{"compound": "BN", "space_group": "F-43m", "system": "Mg on B's site, charge 0, spin 1/2, about C3v symmetry", "method": "HSE", "net spin on all the B atoms [electrons]": -0.02, "net spin on all the Mg atoms [electrons]": 0.03, "net spin on all the N atoms [electrons]": 0.99}
{"compound": "4H-silicon carbide", "system": "boron at the carbon position neighboring magnesium at the silicon position, 4H polytype, charge -2, spin 1/2, on the quasi-cubic site of C and the quasi-cubic site of Si, about C3v symmetry", "method": "PBEsol on HSE06 geometries", "net spin on all the B atoms [electrons]": 0.47, "net spin on all the C atoms [electrons]": 0.28, "net spin on all the Mg atoms [electrons]": 0.10, "net spin on all the Si atoms [electrons]": 0.15}
{"compound": "hafnium silicate (HfSiO₄)", "space_group": "I4₁/amd, tetragonal", "system": "boron at the silicon position neighboring phosphorus at the silicon position, charge -1, spin 1/2, about C1 symmetry", "method": "PBEsol on HSE06 geometries", "remark": "this charge is never the stable one", "net spin on all the B atoms [electrons]": 0.00, "net spin on all the Hf atoms [electrons]": 0.07, "net spin on all the O atoms [electrons]": 0.48, "net spin on all the P atoms [electrons]": 0.44, "net spin on all the Si atoms [electrons]": 0.01}
{"compound": "beta-Si3N4", "space_group": "P63/m", "system": "B on Si's site next to Mg on Si's site, charge -2, spin 1/2, about Cs symmetry", "method": "r2SCAN on HSE06 geometries", "net spin on all the B atoms [electrons]": -0.01, "net spin on all the Mg atoms [electrons]": 0.00, "net spin on all the N atoms [electrons]": 1.00, "net spin on all the Si atoms [electrons]": 0.01}
{"compound": "wurtzite gallium nitride", "system": "boron at the gallium position neighboring beryllium at an interstitial site, charge +1, spin 1/2, about Cs symmetry", "method": "r2SCAN on HSE06 geometries", "remark": "this charge is never the stable one", "net spin on all the B atoms [electrons]": 0.50, "net spin on all the Be atoms [electrons]": 0.02, "net spin on all the Ga atoms [electrons]": 0.18, "net spin on all the N atoms [electrons]": 0.30}